Simulation summary

Pd4Cu3In (I4/mmm) | r2SCAN | Vzz at the Pd nucleus: -2.73 ×10²¹ V/m² | Pd quadrupolar asymmetry parameter ηQ: 0.61 | absolute value of the nuclear quadrupole coupling constant of palladium: 43.6 MHz | highest Pd NQR frequency: 12.3 MHz | Vzz at the In nucleus: -1.91 ×10²¹ V/m² | In quadrupolar asymmetry parameter ηQ: 0.00